Computed values

In the lab, undoped AgAlS2 (chalcopyrite, I-42d) shows a band gap of 3.13 eV.
Task: estimate the HSE06 hybrid DFT result for Sn substituting for Ag in AgAlS2 in P3m1 (1 in 9).
Answer: computed largest spacing between adjacent energy levels near the Fermi level 1.553 eV and computed highest occupied to lowest unoccupied eigenvalue gap 0.000 eV

Task: estimate the HSE06 hybrid DFT result for bismuth replacing antimony (BiSb) (site 2 of 2) in monoclinic Ga₃PAsSb in Cm (doped with 12.5% bismuth).
Answer: computed largest spacing between adjacent energy levels near the Fermi level 0.299 eV and computed highest occupied to lowest unoccupied eigenvalue gap 0.299 eV

Measurements on undoped WMgO4 (wolframite, P2/c) find a band gap of 4.06 eV (direct, optical absorption).
Task: estimate the MS0 result for strontium replacing magnesium (SrMg) in monoclinic WMgO₄ (doped with 25% strontium).
Answer: computed largest spacing between adjacent energy levels near the Fermi level 3.778 eV and computed highest occupied to lowest unoccupied eigenvalue gap 3.778 eV

Task: estimate the HSE06 hybrid DFT result for beryllium replacing zinc (BeZn) in orthorhombic SnZnPAs in I2₁2₁2₁ (1-in-8 replacement).
Answer: computed largest spacing between adjacent energy levels near the Fermi level 1.266 eV and computed highest occupied to lowest unoccupied eigenvalue gap 1.266 eV

Task: estimate the GW (G0W0 from r2SCAN) result for stannite Cu2HgSiTe4 in I-42m.
Answer: computed largest spacing between adjacent energy levels near the Fermi level 0.401 eV and computed highest occupied to lowest unoccupied eigenvalue gap 0.401 eV

Task: estimate the optB88-vdW result for monoclinic TaCuSrS₄ in P2₁/m.
Answer: computed largest spacing between adjacent energy levels near the Fermi level 2.052 eV and computed highest occupied to lowest unoccupied eigenvalue gap 2.052 eV

Q: What does DFT (PBEsol) give for YScO4 in Cm?
A: The computed largest spacing between adjacent energy levels near the Fermi level is 3.559 eV and the computed highest occupied to lowest unoccupied eigenvalue gap is 3.559 eV.

Task: estimate the HSE06 hybrid DFT result for a two-dimensional (2D) nanosheet of Ag₂TeI₆.
Answer: computed largest spacing between adjacent energy levels near the Fermi level 2.478 eV and computed highest occupied to lowest unoccupied eigenvalue gap 2.478 eV

Q: What does r2SCAN meta-GGA give for a neutral vacant oxygen site (VO) (site 2 of 2) in monoclinic CoPb₂TeO₆ in C2/m (simulation box of 30 atoms)?
A: The computed largest spacing between adjacent energy levels near the Fermi level is 1.274 eV and the computed highest occupied to lowest unoccupied eigenvalue gap is 1.274 eV.

Task: estimate the HSE06 hybrid DFT result for rhombohedral TlScK₂I₆ in R3.
Answer: computed largest spacing between adjacent energy levels near the Fermi level 3.160 eV and computed highest occupied to lowest unoccupied eigenvalue gap 3.160 eV

Q: What does HSE06 hybrid DFT give for a neutral Hg-on-Te antisite (site 6 of 6) in CdHg5Te6 in P1 (24-atom cell)?
A: The computed largest spacing between adjacent energy levels near the Fermi level is 0.365 eV and the computed highest occupied to lowest unoccupied eigenvalue gap is 0.365 eV.

As measured, undoped ZnS (4H, P63mc) has a band gap of 3.85 eV.
Q: What does rev-vdW-DF2 give for tin replacing zinc (SnZn) (site 1 of 2) in 4H-ZnS in P6₃mc (doped with 6.25% tin)?
A: The computed largest spacing between adjacent energy levels near the Fermi level is 0.582 eV and the computed highest occupied to lowest unoccupied eigenvalue gap is 0.582 eV.

Q: What does HISS give for a two-dimensional (2D) nanosheet of WO₂Cl₂?
A: The computed largest spacing between adjacent energy levels near the Fermi level is 3.669 eV and the computed highest occupied to lowest unoccupied eigenvalue gap is 3.669 eV.

Task: estimate the TASK result for a neutral Ga interstitial in Ga2AlPAs2 in C2 (48-atom cell).
Answer: computed largest spacing between adjacent energy levels near the Fermi level 1.655 eV and computed highest occupied to lowest unoccupied eigenvalue gap 0.000 eV

Q: What does DFT (PBEsol) give for a neutral Sc-on-Hf antisite (8-fold site) in ScHf2NbO8 in I-4 (24-atom cell) (remark: doubtful: the moment doesn't fit the electron count, so bands are partly filled on this k-mesh)?
A: The computed largest spacing between adjacent energy levels near the Fermi level is 3.281 eV and the computed highest occupied to lowest unoccupied eigenvalue gap is 0.000 eV.

Q: What does HSE06 hybrid DFT give for a neutral iron-on-manganese antisite defect (FeMn) in rhombohedral FeCr₃Mn₂O₈ in R-3m (simulation box of 28 atoms)?
A: The computed largest spacing between adjacent energy levels near the Fermi level is 1.079 eV, the computed highest occupied to lowest unoccupied eigenvalue gap is 0.737 eV, the net spin magnetization integrated over the cell is 7 μB and the max. atomic spin moment ms is 4.465 μB.

Task: estimate the PBE0@PBE result for a neutral Zn-on-Cd antisite (site 1 of 3) in MgCd3ZnTe5 in Cm (30-atom cell).
Answer: computed largest spacing between adjacent energy levels near the Fermi level 2.312 eV and computed highest occupied to lowest unoccupied eigenvalue gap 2.312 eV

Q: What does HSE06 hybrid DFT give for Ga substituting for Cd in CdCN2 in R-3m (25% Ga)?
A: The computed largest spacing between adjacent energy levels near the Fermi level is 1.359 eV and the computed highest occupied to lowest unoccupied eigenvalue gap is 0.000 eV.

Task: estimate the r2SCAN+rVV10 result for phosphorus replacing arsenic (PAs) in rhombohedral Ni₂BaAs₂O₈ in R-3 (1-in-8 replacement).
Answer: computed largest spacing between adjacent energy levels near the Fermi level 2.722 eV and computed highest occupied to lowest unoccupied eigenvalue gap 2.722 eV

Q: What does ωB97X give for a neutral interstitial hydrogen atom (Hᵢ) in monoclinic ScLiAs₂O₇ in C2 (simulation box of 33 atoms) (remark: doubtful)?
A: The computed largest spacing between adjacent energy levels near the Fermi level is 6.843 eV.

In experiments on undoped CaIn2O4 (Pnma), the band gap is 3.2 eV (powder, approximate, RuO2-loaded photocatalyst).
Task: estimate the DFT (PBEsol) result for P substituting for O (next to 2 Ca and 3 In) in CaIn2O4 in Cmcm (1 in 16).
Answer: computed largest spacing between adjacent energy levels near the Fermi level 0.363 eV and computed highest occupied to lowest unoccupied eigenvalue gap 0.000 eV

Q: What does HSE06 hybrid DFT give for monoclinic GeSb₄S₇ in P2₁/m?
A: The computed largest spacing between adjacent energy levels near the Fermi level is 1.620 eV and the computed highest occupied to lowest unoccupied eigenvalue gap is 1.620 eV.

Q: What does HSE06 hybrid DFT give for a neutral vacant tellurium site (VTe) (6-fold site) in orthorhombic MgCaBaTe₃ in Cmcm (simulation box of 36 atoms)?
A: The computed largest spacing between adjacent energy levels near the Fermi level is 1.472 eV and the computed highest occupied to lowest unoccupied eigenvalue gap is 1.472 eV.

Experimentally, undoped NbLiO3 (R3c) has a band gap of 4.0 eV (approximate value).
Task: estimate the LDA+U result for potassium replacing lithium (KLi) in ilmenite-type NbLiO₃ in R-3 (1-in-8 replacement).
Answer: computed largest spacing between adjacent energy levels near the Fermi level 3.861 eV and computed highest occupied to lowest unoccupied eigenvalue gap 3.861 eV